At the r²SCAN level, CsRb2TiF7 (P4/mbm) shows an energy above the convex hull of 0.0 meV/atom, a cohesive energy of 4.61 eV atom⁻¹ and a crystal density of 4.00 g/cm³.